First-principles data

[PBE0-D3(BJ)/SMD//B3LYP-D4] NH3-promoted aqueous-phase hydrolysis of the Si-Ge linkage in the Si(OH)3-GeH3 cluster representing SiGe, 3 additional explicit water molecules, 1 M etchant, associative mechanism (remark: this method missed its lab check; in ωB97M-V/SMD it lies below a neighboring minimum, so is no barrier from that side): Gibbs energy of the second transition state relative to the separated reactants (H transfer, 25 °C) = 48.2 kJ/mol, Gibbs energy of the third transition state relative to the separated reactants (Si-Ge breaks, 25 °C) = 41.9 kJ/mol
[r²SCAN] amorphous In-Ga-O with In:Ga = 1:2, O atom (bonded to 3 In and 1 Ga; 3.40 Å from the defect) at an O vacancy (charge 0; the missing O was bonded to 2 In and 1 Ga; nearest metals In at 1.8 Å, Ga at 1.8 Å, In at 2.5 Å, Ga at 3.6 Å and Ga at 3.6 Å) (remark: such values missed their lab check; a learned potential made the glass): quadrupole coupling C_Q of ¹⁷O = 1.72 MHz, field-gradient asymmetry η = 0.80